DFT results

Formula & System & Theory & Remark & E$_B$(C 1s) (adsorbate-free surface E$_{vac}$ = 0, calibrated to one experimental line) [eV] \\
\hline
bare h-La$_2$O$_3$(0001) & C atom (bonded to 2 O and C, and to O and La of the surface) of intact adsorbed acetic acid, 0.83 nm⁻² coverage & PBEsol ΔSCF on r2SCAN+rVV10 geometries & its lab check passed, but had no case like this; at best metastable, as a reacted form is lower; a little less sure, as it converged slowly & 293.12 \\